Calculated properties

ZnPd12Ti3 [P4/mmm] was studied in r²SCAN, where its field gradient Vzz (Zn) equals 0.84 ×10²¹ V/m², its field gradient's asymmetry (Zn) equals 0.00, its quadrupole coupling size (Zn) equals 2.49 MHz and its highest NQR line (Zn) equals 0.746 MHz.
V4GeC2S [P-6m2] was studied in r²SCAN, where its field gradient Vzz (Ge) equals -17.4 ×10²¹ V/m², its field gradient's asymmetry (Ge) equals 0.00, its quadrupole coupling size (Ge) equals 82.3 MHz, its highest NQR line (Ge) equals 13.7 MHz, its field gradient Vzz (C) equals 0.38 ×10²¹ V/m² and its field gradient's asymmetry (C) equals 0.00.
Pt2CoSc8 [C2/m] was studied in r²SCAN, where its field gradient Vzz (Co) equals -2.82 ×10²¹ V/m², its field gradient's asymmetry (Co) equals 0.09, its quadrupole coupling size (Co) equals 28.6 MHz and its highest NQR line (Co) equals 6.12 MHz.
Within r²SCAN, ZnPd3Ca4 [Pmm2] is found to have a field gradient Vzz (Zn) of 4.87 ×10²¹ V/m², a field gradient's asymmetry (Zn) of 0.75, a quadrupole coupling size (Zn) of 14.4 MHz and a highest NQR line (Zn) of 3.96 MHz.